Simulation summary

crystal, symmetry, functional, remark, formation enthalpy [eV atom⁻¹]
InMo4Ti, No. 216, hybrid DFT (HSE06), doubtful: it includes the strain energy of another functional's geometry, 0.17
pyrite-type PtP2, No. 205, DFT (PBEsol), -, -0.78